Computed values

ωB97M-V/SMD//B3LYP-D4 with no outer waters run on aqueous [Cr(C2HO4)(H2O)4]²⁺, octahedral, quartet, ligand bound by 2 carboxyl O, protonated at carboxyl O; ligand, in any protonation state: oxalate finished: smallest Wiberg bond index for carboxy O atoms bound to Cr = 0.36, WBI_max for Cr–O(carboxyl) = 0.46, minimum Cr–water Wiberg bond order = 0.33, WBI_max(Cr–OH₂) = 0.36